Q: What does DFT-r2SCAN give for Au1 O8 P2 Pa1 in C2/m?
A: The mean Bader basin volume (Au) is 32.6 Å³, the mean Bader basin volume (Pa) is 15.9 Å³, the mean Bader basin volume (P) is 2.9 Å³ and the mean Bader basin volume (O) is 17.2 Å³.

Q: What does r2SCAN+rVV10 give for Cs3KCd2Cl8 in P-3m1?
A: The mean Bader basin volume (Cs) is 41.7 Å³, the mean Bader basin volume (K) is 18.9 Å³, the mean Bader basin volume (Cd) is 20.1 Å³ and the mean Bader basin volume (Cl) is 37.7 Å³.

Q: What does DFT-r2SCAN give for As2 Pd8 Sb1 in C2/m?
A: The mean Bader basin volume (Pd) is 16.5 Å³, the mean Bader basin volume (Sb) is 18.3 Å³ and the mean Bader basin volume (As) is 13.8 Å³.

Q: What does r2SCAN+U give for CaFeV(P2O7)2 in P1?
A: The mean Bader basin volume (Ca) is 12.9 Å³, the mean Bader basin volume (Fe) is 7.6 Å³, the mean Bader basin volume (V) is 7.9 Å³, the mean Bader basin volume (P) is 2.8 Å³ and the mean Bader basin volume (O) is 15.5 Å³.

Q: What does DFT-r2SCAN give for YIrGe in Pnma?
A: The mean Bader basin volume (Y) is 14.5 Å³, the mean Bader basin volume (Ir) is 24.2 Å³ and the mean Bader basin volume (Ge) is 17.3 Å³.

Q: What does r2SCAN+rVV10 give for Cl6 Hg1 Pd1 Tl2 in C2/m?
A: The mean Bader basin volume (Tl) is 31.3 Å³, the mean Bader basin volume (Hg) is 22.9 Å³, the mean Bader basin volume (Pd) is 16.9 Å³ and the mean Bader basin volume (Cl) is 28.2 Å³.

Task: estimate the DFT-r2SCAN result for Sc4PdCuGa2 in R-3m.
Answer: mean Bader basin volume (Sc) 11.6 Å³, mean Bader basin volume (Pd) 26.1 Å³, mean Bader basin volume (Cu) 21.9 Å³ and mean Bader basin volume (Ga) 25.4 Å³

Task: estimate the DFT-r2SCAN result for P1 Pd1 Si1 in C2/m.
Answer: mean Bader basin volume (Pd) 20.8 Å³, mean Bader basin volume (Si) 10.3 Å³ and mean Bader basin volume (P) 21.6 Å³